Computed values

crystal  symmetry  system  functional  remark  result
Zr2Ga  P63/mmc  -  r²SCAN-L  -  DOS within ~0.2 eV of E_F 0.941 states/eV per atom
ZrPtSi₂(001) surface  Cmcm, No. 63  slab thickness = 5.9 Å  r2SCAN  -  DOS within ~0.2 eV of E_F 0.671 states/eV per atom
MnIr₂Al₄(0001) surface  R-3m, No. 166  slab thickness = 6.7 Å  optB88-vdW  -  DOS within ~0.2 eV of E_F 0.631 states/eV per atom; near-E_F spin polarization -47.14 %; largest atomic spin magnetic moment 2.970 μB
SrAgCu₂  R3m, No. 160  -  MS0  -  DOS within ~0.2 eV of E_F 0.365 states/eV per atom; ⟨v_F⟩ 7.068 10⁵ m/s
Ba₄CaAg  P4/mmm, No. 123  -  PBEsol  -  DOS within ~0.2 eV of E_F 1.322 states/eV per atom; G_Hill 7.43 GPa; VRH Young's modulus 18.87 GPa; second-order elastic constant C11 29.57 GPa; second-order elastic constant C12 3.29 GPa; second-order elastic constant C13 9.79 GPa
Zr₃B₄(100) surface  Immm, No. 71  slab thickness = 8.0 Å  r²SCAN+rVV10  -  DOS within ~0.2 eV of E_F 0.442 states/eV per atom
CaMg5Ag2  Immm  (010) surface, 13.0 Å film  optB88-vdW  -  DOS within ~0.2 eV of E_F 0.526 states/eV per atom
Au₆GeBi₂(0001) surface  P-3m1, No. 164  slab thickness = 5.8 Å  LDA  doubtful  DOS within ~0.2 eV of E_F 0.354 states/eV per atom